First-principles data

amorphous SiO2 with 4.1 OH/nm², reaction O-H* + Hf(OtBu)4 → O-Hf(OtBu)3* + tBuOH (Hf(OtBu)4 = tetrakis(tert-butoxo)hafnium) at a full inhibitor layer of (dimethylamino)trimethylsilane (bound by SiMe3(NMe2) + H* → SiC3H9* + C2H7N; 2.8 per nm²), less one molecule per cell,, lateral cell area: 1.45 nm²
functional: r²SCAN+rVV10
remark: one patch of a glass that a learned potential made; the slab has a lower form
transition-state Bader charge of the reacting H atom: 0.65 e
transition-state Bader charge of the reacting Hf atom: 2.66 e

a-In–Ga–Zn–O with cation ratio In:Ga:Zn = 3:1:2, O atom (bonded to 2 In and 1 Ga; 1.72 Å from the defect) at interstitial H (charge +1; as a hydroxyl; nearest metals Zn at 2.3 Å, Ga at 2.4 Å, Zn at 2.7 Å, In at 2.8 Å and Ga at 2.9 Å)
functional: r2SCAN meta-GGA
remark: such values missed their lab check; a learned potential made the glass
¹⁷O quadrupole coupling C_Q (eQV_zz/h): 4.02 MHz
η (EFG): 0.47

InP(100)-(2×2), ending in P dimers with one H each, etch step *In + *PH + HCl(g) + H2O(g) → *In-Cl + *PH-H + H2O(g) (HCl splitting its H-Cl bond over In and PH, with H2O as the proton's relay), lateral cell area of 1.39 nm²
functional: r²SCAN+rVV10
zero-point energy contribution to the activation energy from the adsorbed state: -0.01 eV
ZPE correction to ETS (referenced to separated reactants): 0.10 eV
zero-point contribution to E_coads of both molecules before reaction: 0.10 eV
ZPE correction to the reaction energy (separated reactants → separated products): 0.06 eV

a free-standing (111) film of 5 cation layers cut from polar orthorhombic (Pca21) ZrO2, polar axis c, 1×2 cell, with 1 × (OH⁻ added on the positive face and H⁺ added on the negative face) per 92 Å² cell
functional: r²SCAN+rVV10
remark: not checked against measurements
average bond length of 2-fold coordinated O at the negative polar surface: 2.00 angstrom
average partial charge (Bader) of O with cation coordination number 2 at the negative polar surface: -1.26 e
average bond length of 3-fold coordinated O at the negative polar surface: 2.15 angstrom
average partial charge (Bader) of O with cation coordination number 3 at the negative polar surface: -1.34 e
average bond length of 4-fold coordinated O at the negative polar surface: 2.20 angstrom
average partial charge (Bader) of O with cation coordination number 4 at the negative polar surface: -1.34 e

HF adsorbed on fluorinated monoclinic HfO2(001) with 7.6 bridging F per nm², coverage 0.95 per nm², reacted: split into F (on Hf) and H (on O), 1 F-H bond opened
functional: r²SCAN+rVV10
remark: not checked against measurements; one of several forms of this termination; the surface is metastable, as it has a lower form
reactive adsorption energy E_ads vs. gas-phase adsorbate (more negative = stronger binding): -1.67 eV

a-In–Ga–Zn–O with cation ratio In:Ga:Zn = 4:2:3, O atom (bonded to 2 In and 1 Ga; 2.78 Å from the defect) at interstitial H (charge -1; as H on metal; nearest metals Ga at 1.8 Å, In at 1.8 Å, Zn at 2.5 Å, In at 2.8 Å and Ga at 2.8 Å)
functional: r2SCAN meta-GGA
remark: such values missed their lab check; a learned potential made the glass; usually not the lowest form at this charge
¹⁷O quadrupole coupling C_Q (eQV_zz/h): 5.09 MHz
η (EFG): 0.68

gaseous SnMe3(SiH3), name: trimethyl(silyl)tin
functional: binary-encounter-Bethe (BEB) theory on Hartree-Fock orbitals with an ωB97M-V threshold
remark: not checked against measurements
total electron-impact ionization cross section at 10 eV: 0.177 Å²
total electron-impact ionization cross section at 12 eV: 0.977 Å²
total electron-impact ionization cross section at 15 eV: 2.75 Å²
total electron-impact ionization cross section at 20 eV: 7.13 Å²
total electron-impact ionization cross section at 30 eV: 12.9 Å²
total electron-impact ionization cross section at 50 eV: 16.9 Å²

bare (10-10) facet of hexagonal wurtzite ZnO, surface O atom (bonded to 3 Zn, and to Mo of the adsorbate; 0.1 Å above the adsorbate-free surface's top heavy atom; O-Zn 2.00 to 2.10 Å, O-adsorbate Mo 2.10 Å) beside the adsorbed product of the step MoO2Cl2 → MoO2Cl* + Cl*, adsorbed at an areal density of 0.75/nm²
functional: r²SCAN ΔSCF on r²SCAN+rVV10 geometries
remark: its lab check passed, but had no case like this; the product may have lower forms
O 1s BE (vs. E_vac of the adsorbate-free surface, one-point calibration to experiment): 535.82 eV
EB(O 1s) − EB(substrate O 1s): 0.35 eV
initial-state part of BE(O 1s) − BE(substrate O 1s): 0.48 eV
final-state relaxation term in BE(O 1s) − BE(substrate O 1s): -0.13 eV

gaseous Si(SiMe3)F2, name: difluoro(trimethylsilyl)silicon
functional: r²SCAN-D4//ωB97X-D3(BJ)
remark: not checked against measurements
IP_vert: 7.74 eV
vertical electron affinity EA_v: 0.75 eV
adiabatic electron affinity Eea: 1.36 eV
anion vertical electron detachment energy (VEDE): 1.83 eV

bare TiN(100), Si atom (bonded to C and 3 Cl, and to N of the surface) of intact adsorbed Si(nPr)Cl3, coverage 0.86 per nm²
functional: RPBE ΔSCF on r²SCAN+rVV10 geometries
remark: not checked against measurements; at best metastable, as a reacted form is lower; a bond of the surface opens
core-level Si 2p3/2 binding-energy shift (relative to Si bonded to C and 3 Cl in gaseous Si(nPr)Cl3, after adding the adsorbate-free surface's work function): -3.74 eV

wurtzite Zn0.67Mg0.33O doped with Zr (4.17% of cation sites), charge-compensated by cation vacancies (4.17% of cation sites), σ = 0, single SQS configuration, Zn28Mg16Zr2O48
functional: r²SCAN+rVV10
mean in-plane Born effective charge of Zn (plane normal to c): 2.01 e
average Born effective charge of Zn, ∥ c: 2.06 e
mean in-plane Born effective charge of Mg (plane normal to c): 1.89 e
average Born effective charge of Mg, ∥ c: 2.04 e
mean in-plane Born effective charge of Zr (plane normal to c): 3.99 e
average Born effective charge of Zr, ∥ c: 4.67 e

metal–ferroelectric–metal stack (P4mm PbTiO3 (001) film, VN (001) electrodes, short-circuited), 17 cation planes thick, ending in PbO, rock-salt VN strained to fit the film, abrupt single-domain model
functional: PBEsol on r²SCAN+rVV10 geometries
remark: the same calculation in r2SCAN+rVV10 missed its lab check; the electrode is strained by up to 5.3%; carriers spilled into the film in r2SCAN+rVV10, so barriers and fields reflect a pinned band edge, not the interface; includes any change in the interface's bonding
change in electron Schottky barrier height on polarization reversal (P away from minus toward the electrode): -0.07 eV

splitting of chemisorbed SiH2Br2 into adsorbed SiH2Br and a bromine adatom on Si-terminated TaSi2(10-12)
functional: harmonic transition-state theory on r²SCAN+rVV10//rev-vdW-DF2
remark: the same calculation in rev-vdW-DF2 missed its lab check on barriers; it probably has a faster way to split
log10 of the forward rate coefficient in s⁻¹ at 200 °C: 11.1
log10 of the forward rate coefficient in s⁻¹ at 300 °C: 11.4
log10 of the forward rate coefficient in s⁻¹ at 400 °C: 11.6
log10 of the backward rate constant in site⁻¹ s⁻¹ at 300 °C and unit coverages: 3.6
log10 of the reactive sticking coefficient at 300 °C: 0.0

wurtzite AlN containing 8.33 at.% lanthanum relative to total cations, (0001) film, equibiaxial strain +2%, one SQS realization (Al44La4N48), single polarization domain
functional: DFT (PBEsol)
remark: not checked against measurements
second-order elastic constant C11: 288 GPa
second-order elastic constant C12: 109 GPa
second-order elastic constant C13: 105 GPa
second-order elastic constant C33: 266 GPa
second-order elastic constant C44: 96 GPa

amorphous InGaZnO4 with a low mass density of 5.24 g cm⁻³, Ga atom (bonded to 4 O at 1.84 to 1.88 Å), melt-quench model no. 2, without defects
functional: HSE06 on r²SCAN geometries
remark: such values missed their lab check; a learned potential made the glass
⁷¹Ga C_Q: 18.8 MHz

diamond cubic Si (Fd-3m), interstitial Ti, net spin 2 μB at charge +2 and 3 μB at charge +1
functional: HSE06 hybrid DFT
remark: this level is far from its measurements; such values missed their lab check
0 K emission peak width (FWHM) for capture of a CBM electron by the +2 charge state: 0.09 eV

gas-phase reaction Hf(CH3O)3Cp + Si(OH)2(OSiH3)2 → Hf(OSi(OH)(OSiH3)2)(CH3O)3 + CpH, second reactant: a molecular model of a geminal silanol; surface modeled: silica
functional: ωB97X-D3(BJ)
entropy change of the reaction at 298 K and 1 bar: -17.5 J/(mol K)
ΣZPE(products) − ΣZPE(reactants): -0.8 kJ mol⁻¹

wurtzite Al0.67Sc0.33N:C,O (2.08% C and 2.08% O on an anion-site basis), σ = 0, single SQS configuration, Al32Sc16CN46O
functional: DFT (PBEsol)
κ⊥ (static, perpendicular to c, fixed strain): 10.05
c-axis static dielectric constant, strain-clamped: 14.57

cubic BAs (F-43m), Mo on B's site, charge -1
functional: r²SCAN + T-matrix
remark: not checked against measurements
frequency of resonant phonon scattering: 3.1 THz

a-In–Ga–Zn–O with cation ratio In:Ga:Zn = 1:1:2, O atom (bonded to 4 Zn; 2.70 Å from the defect) at interstitial H (charge -1; as H on metal; nearest metals Zn at 1.7 Å, In at 2.1 Å, Zn at 2.3 Å, Ga at 2.6 Å and In at 3.2 Å)
functional: r2SCAN meta-GGA
remark: such values missed their lab check; a learned potential made the glass; usually not the lowest form at this charge
¹⁷O quadrupole coupling C_Q (eQV_zz/h): -2.28 MHz
η (EFG): 0.62

dissociation of adsorbed CFO into adsorbed CO and F on Co(0001)
functional: harmonic transition-state theory on rev-vdW-DF2
remark: this method missed its lab check on barriers
log10 of the forward rate coefficient in s⁻¹ at 200 °C: 10.8
log10 of the forward rate coefficient in s⁻¹ at 300 °C: 11.2
log10 of the forward rate coefficient in s⁻¹ at 400 °C: 11.5
log10 of the backward rate constant in site⁻¹ s⁻¹ at 300 °C and unit coverages: -1.3

rutile TiO2, Ti vacancy (V(Ti)), charge -3, spin 1/2, about C1 symmetry, nucleus: Ti with 6 O at 1.86 to 2.11 Å, 3.2 Å from the atom with the most spin
functional: r²SCAN on HSE06 geometries
remark: this charge is never the stable one; in a test radical the isotropic part was over 25% off the all-electron value
⁴⁷Ti isotropic hyperfine coupling constant: 1.03 MHz
A_dip(⁴⁷Ti) (A∥ = A_iso + 2A_dip): -0.15 MHz

gaseous AlMe3(NCMe), name: (acetonitrile)trimethylaluminium
functional: ωB97X-D3(BJ)
Al Hirshfeld charge: 0.45 e
q_Hirshfeld per Me ligand: -0.25 e
Hirshfeld charge on the acetonitrile ligand: 0.29 e

SiOₓ (amorphous, x = 1.5, cell formula Si44O66), reaction Si-O + HF → Si-F + H-O of one molecule with one Si-O bond, for a single 1.65 Å bond selected for its low transition-state energy, attacked Si coordinated by 3 O and 1 Si, leaving O by 2 Si, Si–O–Si angle 136°
functional: r²SCAN+rVV10
remark: not checked against measurements; the glass is a bond-switching model
energy of the molecular precursor state relative to the gas-phase molecule plus the empty glass: -0.43 eV

loss of O⁻ from NbOF on gas-phase electron attachment to leave neutral NbF
functional: r²SCAN-D4//ωB97X-D3(BJ)
remark: not checked against measurements
Eth (thermochemical, 0 K): 6.05 eV

single Si adatom on the Si-terminated (111) surface of C54-TiSi2, ideal cut, with a the shortest axis and c the longest
functional: r2SCAN meta-GGA
remark: not checked against measurements; another, rearranged cut of this plane is lower; the path runs obliquely to this direction
jump attempt frequency along [-110] in Vineyard's harmonic transition state theory: 9.1 THz
abs(ν‡), imaginary mode at the transition state, along [-110]: 2.2 THz

gaseous BCl(AsH3), name: (arsine)chloroboron
functional: ωB97M-V//ωB97X-D3(BJ)
B 2p character of the added electron's orbital after structural rearrangement of the anion: 62 %
Cl 3p character of the added electron's orbital after structural rearrangement of the anion: 9 %
As 4p character of the added electron's orbital after structural rearrangement of the anion: 8 %
B 2s character of the added electron's orbital after structural rearrangement of the anion: 7 %
residual weight of the rearranged anion's excess-electron orbital after projection onto the occupied free-atom shells: 11 %
r.m.s. radius of the captured electron's orbital in the anion after structural rearrangement: 2.0 angstrom

wurtzite AlN containing 8.33 at.% lanthanum relative to total cations, zero stress, single Al44La4N48 SQS, monodomain state
functional: DFT (PBEsol)
remark: not checked against measurements
second-order elastic constant C11: 313 GPa
second-order elastic constant C12: 132 GPa
second-order elastic constant C13: 108 GPa
second-order elastic constant C33: 310 GPa
second-order elastic constant C44: 89 GPa

a-In–Ga–Zn–O with cation ratio In:Ga:Zn = 2:1:2, Zn atom (neighbours O at 1.95, 2.00, 2.00 and 2.02 Å; nearest metal In at 3.08 Å), melt-quench model no. 3, without defects
functional: HSE06 ΔSCF on r²SCAN geometries
remark: not checked against measurements; a learned potential made the glass
Zn 2p BE shift vs. mean Zn BE of the defect-free film: 0.21 eV

outward H diffusion at Ir(100), 1.7 H/nm², subsurface (≤ 2.15 Å deep) → surface, most stable site of each
functional: rev-vdW-DF2
remark: the real surface reconstructs, unlike this one
overall classical barrier height (ZPE excluded): 0.25 eV
ZPE-corrected barrier minus uncorrected barrier: 0.06 eV
prefactor of the rate constant at 300 °C: 5.9e+12 s⁻¹

Si2N2O (Cmc21), Zn on Si's site, net spin 1 μB at charge -1 and 0 μB at charge -2
functional: r2SCAN meta-GGA
remark: such barriers missed their lab check, and real ones can be far lower
Marcus barrier height for hole trapping at the defect with charge -2: 0.42 eV

Si3H8* dissociation to SiH3SiH2* + SiH3* over the Ru/Si-terminated CsCl-type RuSi(110) slab
functional: harmonic transition-state theory on optB88-vdW//rev-vdW-DF2
remark: the same calculation in rev-vdW-DF2 missed its lab check on barriers; an adsorbate has partly split; the barrier may be too low, as DFT didn't follow the whole path; it probably has a faster way to split
log10 of the forward rate coefficient in s⁻¹ at 200 °C: 2.6
log10 of the forward rate coefficient in s⁻¹ at 300 °C: 4.6
log10 of the forward rate coefficient in s⁻¹ at 400 °C: 5.9